Simulation summary

| Formula | Space group | Case | Functional | Result |
|---|---|---|---|---|
| (1 0 0) orthorhombic B1 Y1 surface | Cmcm, no. 63 | d_slab = 3.5 Å | HISS | calculated E_g 0.00 eV |
| β2-Na2ThF6 | - | S substitutional on F (3-fold site), 1/18 substitution | PBEsol | net μ_spin per cell 1 μ_B; maximum atom-resolved spin moment 0.683 μ_B |